At the DFT-PBE level, GePbCSn (space group Pmm2) shows a density of states within about 0.2 eV of the Fermi level of 0.371 states/eV per atom, a mean Fermi velocity of 6.096 10⁵ m/s, a shear modulus (Hill average) of 18.63 GPa, a Young's modulus (Hill average) of 49.98 GPa, a Poisson's ratio (Hill average) of 0.341 and a longitudinal speed of sound in a polycrystal of 3.328 km/s.

At the GFN1-xTB (tight binding) level, GaAl2PAs2 (space group I-4m2) (+3% biaxial strain in the (001) plane) shows a lowest optical phonon at the zone centre (negative if imaginary) of 67.88 cm⁻¹.